compound & symmetry & case & theory & remark & result \\
\hline
Si & Fd-3m & slip by 1/6[11-2] on (111), in the glide set, with 10×10²⁰ free electrons per cm³ & PBEsol on r2SCAN geometries & not checked against measurements & unstable stacking-fault energy, relaxed only along the normal 1780 mJ/m²; generalised stacking fault energy at complete slip, with relaxation restricted to the normal direction 46.2 mJ/m² \\
gaseous BMeI2 & - & name: diiodo(methyl)borane & CCSD(T)//ωB97X-D3(BJ) & - & ionization energy without geometry relaxation 9.30 eV \\
pristine molybdenum (110) substrate & - & C atom (bonded to 2 H and 2 C; one of 2 alike) of intact adsorbed Ru(EtCp)2, areal coverage of 0.89 per square nanometer & PBEsol ΔSCF on r2SCAN+rVV10 geometries & its lab check passed, but had no case like this; partly dissociated, with a bond stretched by over 18% & C 1s binding energy (referenced to the Fermi level, calibrated to one measured line) 285.46 eV \\
glassy Ga$_{2}$O$_{3}$ & - & O atom (bonded to 3 Ga at 1.81 to 1.89 Å), quenched sample no. 1, free of defects & r2SCAN & such values missed their lab check; a learned potential made the glass & ¹⁷O quadrupolar coupling constant C_Q 4.87 MHz; quadrupolar asymmetry 0.17 \\
anatase (titanium dioxide) & - & gold atom occupying a titanium lattice site & DD-RSH-CAM & - & nearest-neighbour Au–O distance, charge state +1 1.96 Å; displacement of Au from the lattice site in charge state +1 0.00 Å; nearest-neighbour Au–O distance, charge state 0 1.96 Å; displacement of Au from the lattice site in charge state 0 0.09 Å; nearest-neighbour Au–O distance, charge state -1 1.93 Å; displacement of Au from the lattice site in charge state -1 0.75 Å \\
amorphous SiO$_{2}$ with 4.1 OH/nm² & - & full inhibitor layer of hexamethyldisilazane (bound by SiMe3(NHSiMe3) + H* → SiC3H9* + SiC3H11N), 2.8 molecules per nm² in a 1.45 nm² surface cell & r2SCAN+rVV10 & one patch of a glass that a learned potential made; the slab has a lower form & HOMO level of the slab relative to vacuum -6.93 eV; slab CBM position on the absolute (vacuum) energy scale -1.22 eV \\
amorphous HfO2 between W(110) electrodes & - & O atom (bonded to 2 Hf at 2.03 to 2.16 Å and 2 W at 2.17 Å; 1.6 Å into the amorphous HfO2 from the electrode's outer plane) in a stack & PBEsol ΔSCF on r2SCAN geometries & atoms' shifts narrowly missed their lab check; one small model of the interface; the stack has a lower, rebuilt form; the oxide's binding energies are probably too high & O 1s binding energy relative to the Fermi level, calibrated to one measured line 531.15 eV \\
gaseous SeO3⁻ & - & doublet, anion of: selenium trioxide & ωB97X-D3(BJ) & - & net atomic charge of selenium in the Hirshfeld scheme 0.40 e; q$_{Hirshfeld}$ per O atom -0.47 e; Hirshfeld spin density on Se 0.34; integrated spin density on each O atom (Hirshfeld partitioning) 0.22 \\
H adatom on a freestanding h-BN monolayer & - & - & rev-vdW-DF2 & not checked against measurements & ΔH$_{f}$(q = 0) vs H$_{2}$ gas 2.36 eV \\
CN overlayer on the Si-terminated (011) face of PtSi (b < a < c axis setting) & - & 1.58 nm² surface supercell & rev-vdW-DF2 & the surface itself rearranges; at best metastable in rev-vdW-DF2; a forced packing, past saturation & Φ(θ = 10.8 nm⁻²) 8.62 eV; average net Bader charge on each adsorbate at 10.8 nm^-2 -0.64 e \\
a-In-Zn-O (cation ratio In:Zn = 1:2) & - & In atom (bonded to 6 O at 2.09 to 2.52 Å), quenched sample no. 1, free of defects & LAK on r2SCAN geometries & such values missed their lab check, which had only other elements; a learned potential made the glass & ¹¹⁵In quadrupolar coupling constant C_Q 310 MHz \\
single Pd atom on free-standing graphene with a four-atom hole made by removing one C and the three atoms bonded to it, whose 6 rim atoms each carry one H & - & - & rev-vdW-DF2 on r2SCAN+rVV10 geometries & the same calculation in r2SCAN+rVV10 missed its lab check & binding energy at the most stable site, relative to the free atom (positive = bound) 2.19 eV; energy at the penetration transition state, referenced to the free atom -1.70 eV; energy at the global minimum site vs. adatom on the pristine sheet -0.88 eV; ΔE$_{TS}$ for passing through the sheet (ref. adatom on pristine sheet) -0.40 eV \\